Simulation summary

compound & space group & functional & remark & formation energy [eV/atom] \\
\hline
TaMn & Pm-3m & RPA@PBEsol & doubtful: it includes the strain energy of another functional's geometry & -0.3 \\
CrMo2Co6Zn3 & Cmmm & PBEsol & - & 0.0 \\
MgHg2Be2S5 & Imm2 & r²SCAN & - & -0.8 \\
LaYCdZn & P4mm & WC & - & -0.3 \\
SrMg2O3 & Immm & LDA & - & -3.0 \\
KRb2Cu3AsP & R3m & r²SCAN & - & -0.4 \\
Na3Ba2CaP2Bi & Amm2 & PET-MAD-S 1.6 (machine-learned potential) & - & -1.0 \\
Na2TeBr4I2 & C2/m & PBEsol & - & -1.0 \\
AgInAu2Sn2 & R3m & AM05 & doubtful: it includes the strain energy of another functional's geometry & -0.2 \\
Ga4As3Sb & I-42m & PBEsol+D3(BJ) & - & -0.2 \\
HfSn3S6Se2 & C2/m & PET-OMat-S (machine-learned potential) & - & -0.6 \\
HfPtS4 & P-3m1 & r2SCAN+D3(BJ) & - & -1.2 \\
MgAg2SnS4 & I-42m & PET-OMAD-S (machine-learned potential) & - & -0.5 \\
Mn2HgSeTe2 & Cm & r2SCAN+rVV10 & not the ground state; doubtful: it includes the strain energy of another functional's geometry & -0.5 \\
SrNiZnAl2 & I4mm & HSE06 & - & -0.3 \\
BaLaCuO4 & I4mm & PBEsol & - & -2.3 \\
LiH2PO3S & Cm & MS0 & - & -1.5 \\
CuAu2AsSe4 & I-42m & r2SCAN+SOC & - & 0.0 \\
ZnCP2 & C2/m & r2SCAN+rVV10 & - & 0.5 \\
K3SbS2Se2 & Fmm2 & r²SCAN & - & -1.1 \\
SnSi2P3 & P1 & LDA & doubtful: it includes the strain energy of another functional's geometry & 0.0 \\
AuCuAl & Ama2 & PBEsol & - & -0.3 \\
MgOF & C2/m & PBEsol & - & -2.6 \\
Ba2SbCl & R-3m & PBEsol & - & -1.6 \\